## HfZrO4 [Pc], C on O's site next to Ga on Hf's site, polar orthorhombic phase, Hf and Zr in alternate (001) planes, charge +3, at a 3-fold site of O, C1 symmetry, local vibrational mode: the 2nd highest of 4
RPBE at r2SCAN's lattice results
remark: its lab check passed, but had no case like this; the structure may be metastable in r2SCAN
harmonic wavenumber: 923 cm-1

## gaseous RuO2I2, name: diiododioxoruthenium
G0W0@ωB97X-D3(BJ)//ωB97X-D3(BJ) results
remark: not checked against measurements
binding energy of occupied level 1 (counted from the highest, with levels of like energy grouped): 9.6 eV
binding energy of occupied level 2 (counted from the highest, with levels of like energy grouped): 9.7 eV
binding energy of occupied level 3 (counted from the highest, with levels of like energy grouped): 10.1 eV
binding energy of occupied level 4 (counted from the highest, with levels of like energy grouped): 10.6 eV
binding energy of occupied level 5 (counted from the highest, with levels of like energy grouped): 12.0 eV
binding energy of occupied level 6 (counted from the highest, with levels of like energy grouped): 12.2 eV

## Mg(SO4)(OH)(H2O)4⁻ (aq), octahedral, singlet, ligand bound by 1 sulfuryl O; ligand, in any protonation state: sulfate
ωB97M-V/SMD//B3LYP-D4 with no outer waters results
HOMO energy: -9.752 eV
LUMO energy (may be a diffuse state): 0.630 eV
continuum solvation energy: -418.9 kJ/mol
dipole moment (about the center of mass): 18.75 D

## bare Pt(111), reaction AlMe3 → AlMe2* + Me* (dissociative adsorption), 1.07 nm² cell
RPBE//r2SCAN+rVV10 results
remark: not checked against measurements; its electronic state is in doubt; other bonds change too
reaction energy (from the separated reactants to the product): -2.02 eV

## La-doped polar orthorhombic ZrO2 (Pca2₁) with La on 6.25% of cation sites and charge-compensating vacancies on 1.56% of O sites, (111)-oriented film at -2% epitaxial strain, biaxial, one Zr30La2O63 special quasirandom structure, uniform switching in which polar layers become spacers and vice versa
DFT-r2SCAN results
remark: the same calculation in r2SCAN+rVV10 missed its lab check; real films switch at far lower fields
intrinsic coercive field from the path's steepest slope (forward): 4.6 MV/cm
intrinsic coercive field from the path's steepest slope (backward): 2.0 MV/cm

## Ir(111) covered by a quarter monolayer of fcc-hollow O in a (2×2) structure, band of the rock of CH2 bonded to two C (mixed with the rock of CH3 bonded to C; the lower in wavenumber of 2 such; one mode per cell) at the reacting site after the step Ru(EtCp)2 → C14H17Ru* + H* (Ru(EtCp)2 dissociates at a C-H bond of an ethyl's CH3), 1.0 nm² surface cell
rev-vdW-DF2 results
remark: such values missed their lab check in r2SCAN+rVV10; the product may have lower forms
harmonic wavenumber: 765 cm-1

## CH3NCHC(CH2)OH/NiSi(010) (Ni/Si-terminated, axis convention b < a < c)
rev-vdW-DF2 results
zero-point energy change on adsorption: 0.02 eV
net Bader charge on the adsorbate: -1.37 e
work function change on adsorption (one adsorbate per 1.16 nm²): -0.93 eV
highest harmonic wavenumber of the adsorbate: 3059 cm-1

## hexagonal gallium(III) nitride, As at the N position paired with Mn at the Ga position, charge +1, spin 3/2, about Cs symmetry, nucleus: As with 1 Mn at 2.28 Å and 3 Ga at 2.30 to 2.31 Å, part of the defect, 2.28 Å from the atom with the most spin
DD-PBE0 on HSE06 geometries results
remark: the isotropic part lacks core polarization
isotropic ⁷⁵As hyperfine coupling a: -30.0 MHz
axial ⁷⁵As hyperfine coupling b (A∥ = a + 2b): -22.9 MHz

## amorphous In-Ga-Zn oxide (In:Ga:Zn = 5:1:3), Zn atom (neighbours O at 2.01, 2.03, 2.05, 2.08, 2.39 and 2.40 Å; nearest metal In at 3.11 Å; 3.78 Å from the defect) at an O vacancy (charge +2; the missing O was bonded to 2 In and 2 Zn; nearest metals Zn at 1.8 Å, Zn at 2.0 Å, In at 2.4 Å, In at 2.4 Å and Ga at 3.1 Å)
LAK ΔSCF on r2SCAN geometries results
remark: not checked against measurements; a learned potential made the glass; includes a lasting rearrangement of the glass; without the cell's charged background, about 0.2 eV higher per unit of positive charge
core-level Zn 2p binding-energy shift (relative to its element's mean in the defect-free film): -0.03 eV

## SiGe (F-43m) with S on 6.25% of the Ge sites (1.5×10²¹ cm⁻³), ordered alloy, periodic array of neutral dopants, at the undoped r2SCAN lattice, no spin-orbit coupling
HSE06 on r2SCAN geometries results
remark: not checked against measurements; its carriers are neither clearly free nor bound
computed gap between the doped cell's filled and empty bands (at the sampled k-points): 0.070 eV

## CH3CH* dissociating to CH3* + CH* on Al/Cu-terminated θ-CuAl2 (101)
harmonic transition-state theory on r2SCAN+rVV10//rev-vdW-DF2 results
remark: the same calculation in rev-vdW-DF2 missed its lab check on barriers; the surface itself rearranges
log10 of the forward rate constant in s⁻¹ (200 °C): -5.3
log10 of the forward rate constant in s⁻¹ (300 °C): -2.1
log10 of the forward rate constant in s⁻¹ (400 °C): 0.1
log10 of the backward rate constant in s⁻¹ (300 °C, per site at unit coverages): -2.8

## (0001)-oriented β-Si3N4 with 6.0 NH2 and 6.0 NH surface species per nm², band of the rock of NH2 bonded to Mo (one mode per cell) at the reacting site after the step N-MoF5* + NH3 → N-MoF4(NH2)* + HF (earlier: MoF6 binds at N-H and loses F as HF; one surface proton had also moved), 1.5 nm² surface cell
r2SCAN+rVV10 results
remark: the product may have lower forms
share of the named motion in the band: 73 %

## tetragonal STO, Mo at the Ti position, μ_tot(q = 0) = 2 μB, μ_tot(q = -1) = 3 μB
DFT-HSE06 results
remark: depends on the cell's size; may include a distortion of the host itself
transition level above valence band (0/-1): 2.94 eV
transition level below conduction band (0/-1): 0.41 eV

## Ga-doped wurtzite Zn0.67Mg0.33O with Ga on 4.17% of cation sites and charge-compensating vacancies on 2.08% of cation sites, zero stress, single Zn29Mg16Ga2O48 SQS, homogeneous polarization switching via the nonpolar h-BN-like phase
DFT (LDA) results
spontaneous polarization (half the charge switched along c): 83.5 μC/cm²

## zinc blende aluminium phosphide, La at the Al position, uncharged defects, concentration 1×10^20 cm^-3
r2SCAN + T-matrix and Boltzmann transport results
remark: this method missed its lab check
reduction of the lattice thermal conductivity at 300 K: 64 %
added thermal resistivity at 300 K: 17 m K/kW

## bixbyite In2O3 [Ia-3], interstitial F next to interstitial H, net spin 1 μB at charge +1 and 0 μB at charge 0
HISS results
remark: the host also self-traps holes; from an extrapolated curve; such barriers missed their lab check, and real ones can be far lower
classical capture barrier from the configuration-coordinate curves (hole capture at charge 0): 0.03 eV
Marcus capture barrier (hole capture at charge 0): 0.05 eV

## F⁻-induced Ta–O bond scission in the Ta2O5 model cluster TaO(OH)2-OTaO(OH)2 in water, 1 more explicit water molecule(s), etchant 1 M, mechanism in which the metal first takes up the new group
r2SCAN-D4/SMD//B3LYP-D4 results
remark: this method missed its lab check; the metal has fewer neighbors than in many solids, so may react far more easily than its film; the metal may hold too few waters; with so few waters the barrier may be far off; ωB97M-V's barriers on metals are below measured ones; forms with a further bridge, which can be much lower, were left out
Gibbs energy barrier at 25 °C (largest rise from the reactants or any minimum reached first): 43.8 kJ/mol
log10 of the Eyring rate per bond in s⁻¹ (25 °C, 1 mol/L of etchant): 5.1

## palladium silicide [P-62m], vacancy-mediated Pt diffusion, replacing palladium, with a palladium-site vacancy as its partner
DFT-r2SCAN results
remark: not checked against measurements; activation energies built on it missed their lab check
migration barrier (along [001]): 1.07 eV
upper bound on the migration barrier (in all three dimensions): 1.30 eV
top of the highest hop in which the guest moves (above the lowest guest-vacancy pair): 1.05 eV

## GaAs [F-43m], B on Ga's site at the As core of the perfect 60° dislocation, Burgers vector 1/2⟨110⟩, line along ⟨110⟩, glide plane (111), core structure: glide set, with a 5/7 ring and a single period, one defect per 16.0 Å of line
DFT-r2SCAN results
distance from B to its nearest atom (at the core, charge 0): 2.09 Å
Löwdin charge of B (at the core, charge 0): -0.42 e
distance of its best site from the core's centre (charge 0): 3.0 Å
excess Voronoi volume of its best site in the clean core (charge 0): -6.3 %

## 4H-silicon carbide, Al at the Si position paired with a C monovacancy, h site of C, k site of Si, net magnetization 0 μB in the +1 charge state and 1 μB in the 0 charge state, +1 charge state in a metastable structure
DD-r2SCAN + one-dimensional multiphonon theory with HSE06 coupling results
remark: other routes probably dominate; such values missed their lab check badly, and real capture can be far faster
direct multiphonon capture cross-section at 300 K (hole capture at charge 0): 5.8e-24 cm²

## reaction 3 MoO2Cl2(g) + 2 (CH3)2NNH2(g) → Mo(s) + 2 MoOCl3(g) + 4 CO(g) + 8 H2(g) + 2 N2(g)
RPBE//rev-vdW-DF2 results
remark: this method missed its lab check, putting depositions too far uphill
electronic reaction energy: 7.21 eV
reaction free energy with each gas at 1 bar (200 °C): -2.00 eV
reaction free energy with each gas at 1 bar (300 °C): -3.52 eV
reaction free energy with each gas at 1 bar (400 °C): -5.07 eV

## amorphous oxide with a metal composition of In:Ga:Zn = 3:2:1, O atom (bonded to 2 In and 1 Ga; 2.31 Å from the defect) at interstitial H (charge -1; as a hydroxyl; nearest metals Ga at 2.6 Å, Ga at 2.6 Å, In at 2.6 Å, Ga at 2.6 Å and In at 2.7 Å)
DFT-r2SCAN results
remark: such values missed their lab check; a learned potential made the glass; it may ionize in a larger cell; metals trap two of the electrons, and in HSE06 such forms are almost never as stable as charge +1
quadrupole coupling C_Q of ¹⁷O: 4.92 MHz
field-gradient asymmetry η: 0.78

## wurtzite ZnO [P63mc], Ag on Zn's site next to a vacancy of O, net spin 0 μB at charge +1 and 1 μB at charge 0
DFT-HSE06 results
remark: one charge is never the lowest (negative U); such energies were too low in their lab check
vertical photoionization energy (electron release from charge 0): 1.85 eV
vertical emission energy if radiative (hole capture at charge 0): 0.69 eV

## zirconium orthosilicate [I4_1/amd], Y at the Zr position paired with interstitial H, in the q = 0 charge state
DFT-r2SCAN results
Bader charge of O (mean over 3 atoms 3.0 Å from the defect's centre): -1.50 e
Bader charge of O (mean over 2 atoms 3.2 Å from the defect's centre): -1.50 e
Bader charge of O (one atom 3.3 Å from the defect's centre): -1.50 e
Bader charge of O (one atom 3.6 Å from the defect's centre): -1.49 e
Bader charge of O (one atom 3.7 Å from the defect's centre): -1.50 e

## alpha-Al2O3 [R-3c], F on O's site next to Hf on Al's site, charge +1, spin 1/2, about C1 symmetry, nucleus: Al with 6 O at 1.81 to 1.99 Å, 3.55 Å from the atom with the most spin
DFT-HSE06 results
remark: the isotropic part lacks core polarization
isotropic ²⁷Al hyperfine coupling a: 21.6 MHz
axial ²⁷Al hyperfine coupling b (A∥ = a + 2b): 1.31 MHz

## wurtzite aluminum nitride, Ir at the Al position, charge 0, spin 1, about C3v symmetry, nucleus: Al with 4 N at 1.89 to 1.90 Å, 5.4 Å from the atom with the most spin, mean of 3 alike
PBEsol on HSE06 geometries results
remark: the isotropic part lacks core polarization
isotropic ²⁷Al hyperfine coupling a: 0.68 MHz
axial ²⁷Al hyperfine coupling b (A∥ = a + 2b): 0.12 MHz

## Si-substituted Al site at the metastable Al-terminal θ-CuAl2(001)–Ta-terminal WC-type TaN(0001) coincidence-lattice interface, one impurity atom per 1.08 nm², near-coincidence match of 3:15 surface cells, in-plane rotation 15°, misfit accommodated by straining TaN 0.1% and -3.7%
RPBE results
remark: the same calculation in r2SCAN missed its lab check; an idealized interface, with no sites tried inside the TaN; the clean interface may be only metastable; the fracture surfaces are metastable; the conductor would break within itself first
Rice-Wang change in the work of separation per solute atom (negative if embrittling) (solute on the TaN fracture surface): -0.82 eV

## (101) surface of α-cristobalite SiO2 with 4.9 Q³ silanols/nm², band of the antisymmetric deformation of CH3 bonded to C (2 modes per cell) at the reacting site after the step Hf-O-H* + ZnEt2 → Hf-O-ZnEt* + C2H6 (earlier: HfCl4 binds at O-H and loses Cl as HCl, then H2O replaces the grafted group's Cl with OH, releasing HCl (three times)), 1.6 nm² surface cell
DFT-PBEsol results
remark: such values missed their lab check in r2SCAN+rVV10; another conformer than in r2SCAN+rVV10; the product may have lower forms
harmonic wavenumber (intensity-weighted mean): 1426 cm-1

## IGZO [P2/m], N at the O position paired with a Zn monovacancy, ordered-cation model, O site with local environment Ga×2, Zn×2, mean 1.99 Å, N↑ − N↓ equivalent to 2 μB at q = +1 and 1 μB at q = 0
DFT-HSE06 results
remark: one charge is never the lowest (negative U); such barriers missed their lab check, and real ones can be far lower
classical capture barrier from the configuration-coordinate curves (electron capture at charge +1): 0.10 eV
classical capture barrier from the configuration-coordinate curves (hole capture at charge 0): 0.22 eV

## Ta2O5 glass, one Kr atom, min.-energy site, 1 cell, d(center–nearest atom) = 2.34 Å in pristine glass, min. contact d(Kr···O) = 2.70 Å
PBE0-D3(BJ) on r2SCAN+rVV10 geometries results
remark: not checked against measurements; a learned potential made the glass
solution energy (from the free gas, negative if bound): 1.11 eV

## a shorted capacitor of polar (Pca21) HfO2 (111) between Ru(0001) electrodes, 6 cation planes thick, hcp Ru strained to fit the film, abrupt single-domain model, polarization counted from cubic fluorite, polarized from bottom to top, with one O vacancy just under cation plane 3 from the bottom (by its place in the cubic fluorite), on a site that is fourfold in the bulk, one per 45 Å², neutral cell
r2SCAN+rVV10 results
remark: not checked against measurements
distance from the emptied site to the nearest O (after relaxation): 2.41 Å
distance from the emptied site to the nearest Hf (after relaxation): 2.10 Å

## clean β-Ga2O3(010) surface, C atom (in C3H9Si; bonded to 3 H and Si; one of 3 alike) of reacted SiHMe3 (split into C3H9Si (on O) and H (on Ga)), coverage = 0.73/nm2
r2SCAN ΔSCF on r2SCAN+rVV10 geometries results
remark: its lab check passed, but had no case like this; the surface is metastable, as it has a lower form; other products may be lower
core-level C 1s binding energy (from the vacuum level of the adsorbate-free surface, calibrated to one measured line): 289.76 eV